Relaxed structures from a DFT study of Al on Ga's site near the interface of amorphous Al2O3 on amorphous InGaZnO4

They can include metastable forms and reference structures, such as a clean host or a free molecule. Learned potentials proposed many of the starting structures, and made any amorphous part.

A periodic cell (Al105Ga39In40O316Zn40, charge +2), relaxed in HSE06:
540
Lattice="11 11 0 -11 11 0 0 0 25.6374" pbc="T T T"
O -3.419 9.468 0.225
O 7.579 9.463 0.228
O 0.259 9.902 0.236
O 0.258 20.91 0.235
Ga -2.7 3.752 0.302
Ga -2.689 14.742 0.29
In 2.594 3.957 0.494
In 2.596 14.953 0.485
O -5.298 7.203 0.633
O 5.701 7.195 0.645
Zn 6.9 11.224 0.635
Zn -4.092 11.227 0.652
Zn 3.534 11.539 0.654
Zn -7.464 11.553 0.66
In -1.591 20.072 1.05
Ga -5.303 5.32 1.055
O -2.007 5.322 1.08
In -0.041 6.132 1.14
In -7.414 7.524 1.051
In 3.584 7.522 1.071
O 1.394 7.705 1.119
In -1.593 9.068 1.054
Ga -5.305 16.313 1.069
O -2.001 16.317 1.051
In -0.033 17.131 1.121
O 1.398 18.712 1.103
O -5.154 14.225 1.18
O 5.846 14.224 1.16
O 3.844 5.398 1.309
O 3.845 16.401 1.285
O -1.919 2.68 1.611
Zn -0.011 2.89 1.612
O -7.657 9.826 1.591
O 3.343 9.809 1.592
O -7.938 13.214 1.643
O 3.063 13.202 1.626
O -1.922 13.676 1.613
Zn -0.01 13.88 1.605
O 0.396 0.961 1.733
O 0.393 11.951 1.726
Zn -9.533 9.641 1.813
Zn 1.463 9.639 1.818
O 0.921 4.473 2.198
O 0.925 15.468 2.164
O -5.167 11.291 2.341
O 5.824 11.279 2.324
O -1.327 7.531 2.53
O 8.824 10.547 2.515
O -2.185 10.553 2.505
Ga 5.821 13.103 2.547
O -1.346 18.523 2.513
Ga -5.182 13.111 2.574
O -4.604 5.576 2.846
Zn -2.542 5.797 2.926
O -4.603 16.575 2.864
Zn -2.544 16.783 2.891
O -6.69 7.712 3.058
O 4.322 7.71 3.086
Ga -0.619 11.288 3.088
Ga 10.387 11.295 3.096
Ga -8.148 13.02 3.437
Ga 2.863 13.013 3.424
Zn -2.141 2.857 3.515
O 0.425 9.721 3.497
In -6.717 9.885 3.465
In 4.302 9.889 3.456
Zn -2.144 13.847 3.514
O 0.42 20.718 3.482
O 1.089 6.723 3.731
O 1.077 17.713 3.687
O -3.842 13.068 3.847
O 7.168 13.059 3.805
O -6.393 13.674 3.893
O 4.616 13.674 3.858
Zn 5.005 15.682 3.949
Ga 1.363 15.87 3.936
Ga -0.245 18.966 3.932
Ga 1.357 4.881 3.971
Ga -0.238 7.975 3.96
Zn -5.998 15.686 3.967
In -3.61 10.906 4.139
In 7.41 10.914 4.137
O -8.073 11.361 4.162
O 2.936 11.351 4.154
O -1.687 15.55 4.233
Zn 2.893 18.122 4.236
O -1.679 4.542 4.269
Zn 2.908 7.123 4.271
In -4.969 7.334 4.268
In 6.053 7.345 4.295
O 1.673 3.015 4.399
O -4.966 9.389 4.423
O 6.043 9.403 4.435
O 1.664 14.004 4.351
O -0.876 1.447 4.509
O -0.873 12.45 4.493
O 3.223 16.188 4.54
O 3.226 5.186 4.59
O -3.084 6.92 4.994
Zn -9.385 10.164 5.013
Zn 1.629 10.16 5.021
O -8.016 8.827 5.113
O -3.086 17.925 5.058
O 2.996 8.824 5.156
O -2.242 10.081 5.527
Ga -5.275 13.406 5.494
Ga 5.724 13.421 5.47
O -4.833 15.217 5.543
O 6.174 15.224 5.516
O 8.732 10.092 5.58
Zn 0.137 13.953 5.648
Zn 0.109 2.957 5.664
O -0.341 19.129 5.727
O -0.336 8.136 5.763
O 0.856 15.906 5.849
O 0.852 4.909 5.896
In -2.757 5.029 5.937
O 6.617 11.915 5.931
In -2.689 16.023 5.941
O -4.437 11.872 5.952
O -5.917 6.839 6.11
O 5.095 6.835 6.143
In 2.767 4.012 6.348
In 2.792 15.05 6.33
In -1.203 11.538 6.506
O 4.133 13.325 6.533
In -2.332 8.232 6.566
In 9.793 11.529 6.55
O -6.85 13.361 6.624
In -2.292 19.243 6.617
Zn 0.299 6.55 6.726
O -10.143 10.742 6.725
O 0.876 10.735 6.739
Zn 0.323 17.546 6.681
In -7.107 8.293 6.91
In 3.92 8.302 6.935
Zn 2.732 11.949 7.035
O -1.25 13.597 7.039
O -1.25 2.582 7.069
Zn -8.282 11.905 7.088
O 1.501 2.537 7.212
O 1.504 13.554 7.165
O -6.836 10.387 7.292
O 4.226 10.404 7.291
Zn -5.291 16.326 7.279
Zn -5.363 5.398 7.371
O -1.592 6.322 7.361
O -1.55 17.293 7.357
In 6.426 10.833 7.624
O 1.773 18.673 7.581
O 1.78 7.686 7.664
In -4.615 10.796 7.667
O -3.551 4.454 7.77
O -3.922 8.802 7.816
O 7.043 8.822 7.812
O -3.509 15.432 7.765
Ga 0.841 9.292 7.913
Ga 0.837 20.274 7.876
O 3.967 4.541 8.035
O 3.98 15.499 7.985
O -2.552 11.414 8.164
O 8.435 11.426 8.231
In -2.897 13.547 8.509
In 8.086 13.585 8.5
Ga 4.389 13.721 8.474
O -0.863 19.998 8.543
O 6.068 12.931 8.595
Ga -6.6 13.606 8.556
O -0.826 9.056 8.673
O -4.904 12.878 8.671
In 0.237 3.021 8.821
In 0.265 14.02 8.792
Zn -2.437 5.539 8.999
O -6.791 8.31 9.014
O 4.272 8.378 9.045
Zn -2.319 16.467 8.992
Ga 3.847 10.248 9.137
O -7.701 12.116 9.101
O 3.316 12.172 9.06
Ga -7.121 10.195 9.184
O 5.886 5.965 9.306
O -5.061 6.096 9.277
O -9.038 9.736 9.334
O 1.995 9.76 9.388
O -0.032 12.082 9.492
Zn 2.271 18.561 9.55
O -0.094 1.111 9.598
O -1.546 3.828 9.639
In 6.368 7.923 9.562
In -4.699 8.131 9.642
O -1.533 14.767 9.643
Zn 2.283 7.664 9.654
Ga 4.313 5.207 9.811
O -5.299 10.368 9.778
O 5.622 10.684 9.84
O 1.654 3.984 10.014
In -1.619 10.929 10.004
O 1.678 14.88 10.023
In 9.256 11.025 10.145
Zn -9.388 11.461 10.123
Zn 1.659 11.55 10.106
Ga -0.963 18.95 10.09
O -2.634 7.063 10.236
Ga -0.983 7.921 10.176
O -2.608 18.041 10.168
O -6.586 14.416 10.32
O 4.552 14.393 10.357
Ga 4.721 16.282 10.37
O 0.499 17.921 10.377
O 0.552 6.972 10.465
Zn -4.831 12.196 10.558
O -2.895 12.506 10.602
O 7.986 12.643 10.607
Zn 6.008 12.664 10.604
O 6.264 9.74 10.726
O 3.386 6.464 10.808
O 3.234 17.409 10.754
Ga 2.805 3.019 11.184
Ga 2.875 14.013 11.193
O -1.222 9.388 11.332
O -1.214 20.393 11.286
In 1.197 16.325 11.605
In -1.828 2.905 11.736
In 1.093 5.32 11.652
O -8.883 12.418 11.684
O 2.183 12.401 11.703
O -7.608 9.357 11.842
In -1.825 13.862 11.761
O 3.591 9.234 11.945
O -5.549 5.921 12.024
Zn -3.452 6.309 11.982
Ga -6.767 7.513 11.973
O -5.094 8.473 11.95
Zn -3.165 17.386 11.988
Al 4.131 7.492 12.08
O -5.751 12.21 12.221
O -0.067 3.681 12.301
O 5.886 7.398 12.266
O 5.21 12.286 12.293
O -0.09 14.732 12.273
O -2.887 4.557 12.423
Zn -6.001 10.319 12.412
Zn 5.099 10.383 12.434
O -2.95 15.572 12.372
O 2.797 4.286 12.487
O 2.859 15.258 12.501
O -0.917 1.068 12.745
O -0.863 12.085 12.795
Ga 0.907 1.247 13.05
Ga -1.196 8.959 13.138
Ga 0.962 12.255 13.071
Ga -1.161 20.006 13.115
O -2.692 7.781 13.216
O -2.631 18.825 13.239
Ga -8.696 9.114 13.335
O 0.56 8.285 13.45
Ga 2.327 9.086 13.377
O 0.563 19.293 13.422
O 3.244 7.28 13.544
Zn 4.335 15.939 13.451
O 3.287 18.347 13.514
O 0.62 16.629 13.641
O 0.545 5.621 13.681
Ga -5.052 13.039 13.663
Ga 5.911 13.093 13.743
Ga 6.653 8.219 13.825
Ga -4.307 8.441 13.777
O -3.212 13.236 13.752
O 7.764 13.204 13.781
Zn 3.954 4.425 13.912
O 1.605 10.742 13.907
O -9.457 10.756 13.915
O -5.199 14.859 13.927
O 6.219 10.015 14.031
Al -3.278 15.103 14.044
Al 0.051 3.993 14.104
Al -3.242 4.08 14.08
O -4.751 10.194 14.066
O 5.87 14.888 14.068
Al 0.066 15.019 14.069
O 1.004 2.516 14.329
O 1.022 13.545 14.32
O -1.5 9.947 14.632
O 9.525 9.971 14.625
Al 0.62 6.994 14.689
Al 0.665 17.996 14.653
In -1.699 12.076 14.788
In 9.275 12.079 14.784
O -1.576 14.871 14.83
O -1.567 3.785 14.866
O -3.562 16.612 15.029
O -3.512 5.593 15.052
O -7.873 9.236 15.1
O 3.124 9.202 15.129
O -5.258 7.606 15.217
Al -7.338 7.51 15.333
O 5.711 7.559 15.326
Al 3.614 7.478 15.379
O 5.301 12.404 15.372
O -5.676 12.465 15.354
O 4.134 16.699 15.364
O 4.091 5.69 15.456
Al 6.164 10.861 15.621
O -0.785 18.244 15.607
O 3.113 3.432 15.745
O -0.817 7.244 15.654
Al -9.034 10.44 15.663
Al 1.971 10.431 15.678
Al -4.82 10.935 15.668
O 1.99 17.784 15.749
Al -5.16 5.654 15.818
O 1.939 6.768 15.789
O 3.082 14.405 15.845
Al -5.185 16.712 15.876
Al -2.339 17.485 16.044
Al 1.371 2.498 16.085
O 0.682 4.252 16.08
Al -2.386 6.505 16.113
Al -1.174 8.984 16.11
Al 1.407 13.531 16.077
O 0.673 15.276 16.073
Al 2.459 16.054 16.094
Al -1.156 19.975 16.076
Al 2.394 5.057 16.169
O -3.188 11.345 16.207
O 7.784 11.303 16.186
O -8.73 12.015 16.304
O 2.241 12.005 16.312
O 8.187 8.232 16.356
O -2.829 8.268 16.379
O 0.486 9.656 16.373
O -0.479 12.893 16.419
Al -6.386 13.746 16.427
Al 4.591 13.738 16.428
O 0.488 20.66 16.375
O -0.47 1.868 16.452
Al -1.209 3.55 16.689
Al -1.184 14.585 16.656
O 5.534 9.725 16.799
O -5.474 9.759 16.79
O -5.233 15.087 16.751
O 5.753 15.076 16.786
Al -4.511 8.213 16.928
Al 6.526 8.201 16.972
O -2.077 5.121 17.212
O -2.921 13.82 17.245
O 8.074 13.782 17.248
O -2.071 16.15 17.19
O -7.026 7.67 17.297
O 3.929 7.654 17.329
O -4.33 6.38 17.352
O -4.346 17.363 17.408
Al -3.721 4.296 17.64
Al -3.711 15.335 17.633
O -8.268 10.169 17.681
O 2.73 10.161 17.684
Al 7.875 12.118 17.759
Al -3.105 12.165 17.773
O 2.503 5.195 17.914
Al -6.806 9.317 17.852
Al 4.188 9.302 17.858
O 4.29 12.921 17.94
O -6.713 12.95 17.935
O 2.52 16.217 17.861
O 1.536 2.583 18.047
Al 0.987 9.58 18.087
O 1.529 13.582 18.057
Al 0.992 20.578 18.085
Al -8.369 12.053 18.151
Al 2.627 12.054 18.15
Al 2.742 17.879 18.336
Al 2.717 6.871 18.38
O -0.684 3.499 18.506
O -0.825 9.094 18.528
O -0.681 14.517 18.489
O -0.811 20.086 18.545
Al -0.123 1.775 18.644
O 1.361 7.948 18.587
O -4.52 11.544 18.641
Al 1.153 15.31 18.639
O 1.383 18.949 18.573
Al 1.13 4.287 18.689
O -4.293 8.486 18.71
O 6.743 8.483 18.736
O 6.476 11.517 18.652
O -1.671 11.816 18.736
O 9.319 11.786 18.721
Al -0.112 12.8 18.658
O -10.125 11.207 18.822
O 0.869 11.206 18.827
O 0.105 5.74 18.902
O 0.118 16.748 18.892
Al -3.808 6.781 19.145
Al -1.558 5.047 19.218
Al -1.538 16.047 19.221
Al -3.789 17.77 19.177
O -3.539 4.735 19.339
O -2.069 6.835 19.313
Al -0.317 7.435 19.279
O -3.528 15.738 19.346
O -2.053 17.83 19.34
Al -0.301 18.435 19.279
Al -5.884 12.511 19.478
Al 5.112 12.499 19.481
O 4.546 9.338 19.638
O -6.457 9.355 19.631
Al -1.52 10.305 19.638
Al 9.474 10.288 19.646
Al -4.626 9.966 19.79
Al 6.373 9.96 19.806
O -7.658 11.885 19.881
O 3.33 11.875 19.89
O 3.47 17.739 19.944
O 3.458 6.728 19.975
O 1.881 15.246 20.341
O 0.45 1.916 20.435
O 1.867 4.235 20.373
O -5.049 6.384 20.355
O 5.949 6.381 20.37
O 0.452 12.917 20.446
O -3.008 10.17 20.488
O 7.991 10.17 20.507
O -5.022 13.806 20.458
O 5.982 13.797 20.455
Al -6.151 7.766 20.735
Al -10.032 11.198 20.714
Al 0.972 11.197 20.715
Al 4.845 7.758 20.756
O -8.941 9.764 20.847
O 2.056 9.751 20.847
Al -4.85 15.62 20.805
Al 6.149 15.62 20.797
O -1.239 4.711 20.944
Al -7.249 10.466 20.946
Al 3.745 10.459 20.949
O 5.563 11.349 20.886
O -5.43 11.355 20.878
O -1.224 15.703 20.946
O 0.095 7.473 21.005
O 0.107 18.478 21.005
Al 2.944 5.466 21.085
O -0.56 10.369 21.069
Al 2.953 16.477 21.056
O -0.561 21.372 21.073
O -4.799 8.789 21.442
Al 1.286 2.984 21.495
O 6.198 8.784 21.458
Al 1.303 14.003 21.472
O 4.375 15.569 21.64
O 4.372 4.566 21.656
Al 0.048 5.779 21.81
Al 1.653 8.169 21.773
Al -4.402 12.664 21.813
Al 6.599 12.661 21.815
Al 0.062 16.781 21.81
Al 1.661 19.175 21.767
O 3.609 8.25 22.011
O -7.384 8.26 21.995
Al -3.407 9.621 22.121
Al 7.591 9.618 22.135
O 1.83 17.289 22.147
O 1.812 6.282 22.163
O -2.741 13.346 22.241
O 8.261 13.345 22.249
O -3.816 4.852 22.307
O -3.814 15.851 22.312
Al -2.13 4.198 22.396
Al -2.127 15.199 22.391
O -10.013 11.482 22.522
O 0.99 11.466 22.524
O -8.318 13.454 22.516
O 2.687 13.45 22.5
O 0.418 3.968 22.639
O 0.448 14.982 22.63
O -7.139 10.939 22.752
O 3.855 10.93 22.753
Al -0.399 10.237 22.86
Al -6.859 14.354 22.923
Al 4.142 14.358 22.91
Al -0.4 21.243 22.863
O -1.943 9.075 22.975
O 9.058 9.076 22.983
O -4.002 11.11 22.996
O 6.991 11.106 23.002
O -1.216 5.936 23.09
O -5.397 13.379 23.13
O 5.605 13.385 23.124
O -1.212 16.938 23.084
O 0.758 8.855 23.273
Al -8.543 11.845 23.303
Al 2.456 11.847 23.299
O 0.766 19.868 23.267
O -5.961 6.468 23.594
O 5.038 6.463 23.606
Al -6.846 7.934 23.621
Al 4.148 7.925 23.636
Al -4.419 5.769 23.706
Al 5.346 10.841 23.716
Al -5.647 10.854 23.718
Al -4.42 16.762 23.714
Al -1.715 7.465 23.753
Al -1.716 18.462 23.754
Al -2.305 12.715 23.854
Al 8.696 12.722 23.865
O -1.693 3.54 24.206
O -3.412 7.171 24.182
O -5.627 9.147 24.231
O 5.368 9.139 24.242
O -1.014 11.521 24.171
O 9.988 11.528 24.175
O -1.684 14.536 24.19
O -3.412 18.164 24.19
Al 0.094 3.92 24.331
Al 0.105 14.916 24.318
O -6.932 14.476 24.688
O 4.065 14.476 24.675
O 2.833 8.057 24.769
O 2.838 19.071 24.755
Al 1.043 8.395 25.007
O -8.87 11.523 24.959
O 2.129 11.517 24.954
Al -5.281 13.648 25.024
Al 5.713 13.642 25.014
Al 1.046 19.405 24.999
O -4.3 4.626 25.102
O -4.308 15.612 25.106
O 1.007 5.114 25.224
O -0.73 7.659 25.223
Al -4.439 8.228 25.176
Al 6.559 8.219 25.184
O -5.804 11.813 25.223
O 5.188 11.809 25.212
O -3.496 12.96 25.172
O 7.498 12.954 25.173
O 1.013 16.114 25.207
O -0.725 18.664 25.217
O 0.565 2.559 25.335
O 0.563 13.553 25.325
Al 0.424 0.737 25.494
Al 0.424 11.731 25.487
